r²SCAN + Landauer transport run on H solute at the (11-21)[1-100] STGB in hcp Ru, interstitial solute, areal density 2.39 nm⁻² (remark: this method missed its lab check on pure metals' clean boundaries; the solute hardly binds there; the solute's site lies off the boundary plane) finished: change in specific resistance relative to the clean grain boundary = 0.026 fΩ m², specific resistance (resistance × area) = 0.422 fΩ m², ⟨R⟩, average electron reflection probability = 39.8 %, area-normalized Landauer conductance = 0.9442 ×10¹⁵ S/m²
rev-vdW-DF2 run on bare wurtzite ZnO(10-10), ordered monolayer of the thiol C8H18S (R-SH → RS* + H*, R = octyl, H* on a surface anion), 3.98 molecules per nm², 2 per cell (remark: this kind of calculation missed its lab check) finished: SAM thickness (uncoated surface's top atom to molecules' top atom, H atoms excluded) = 9.2 Å